crystal; symmetry; case; method; work function φ [eV]
Ti4SiC2; Cmcm; (130) surface, ending in Si over Ti; r2SCAN meta-GGA; 4.15
MnP-type NiGe; -; (001) surface plane, terminated by Ge over Ni; r2SCAN meta-GGA; 4.54